With ωB97X-D3(BJ), we obtain for gaseous MnCp(CO)(NCMe)⁻ (quartet, rearranged, anion of: (acetonitrile)(carbonyl)(cyclopentadienyl)manganese) (remark: a ground state's spin is unsure) a Hirshfeld charge of the manganese atom of 0.18 e and an unpaired spin population on manganese from Hirshfeld analysis of 3.35.